(100)-oriented monoclinic intermetallic CoPdNi surface [No. 12], t_film = 5.3 Å
functional: PBEsol+DMFT
calculated E_g: 0.00 eV

tetragonal intermetallic Hf4NbZn5 [No. 123]
functional: MACE-MPA-0 (machine-learned potential)
remark: doubtful: the cell is unstable against strain in DFT
bulk modulus: 113 GPa